hybrid DFT (HSE06) predicts that Cd2SnSeS3 [Cm, no. 8] (remark: doubtful: it includes the strain energy of another functional's geometry) has an energy of mixing ΔE_mix (reference states: Cd2SnSe4 and Cd2SnS4, both in space group I-42m) of 1.374 meV/atom.
hybrid DFT (HSE06) predicts that Cd2SnSe2S2 [Fmm2, no. 42] (remark: doubtful: it includes the strain energy of another functional's geometry) has an energy of mixing ΔE_mix (reference states: Cd2SnSe4 and Cd2SnS4, both in space group I-42m) of 1.403 meV/atom.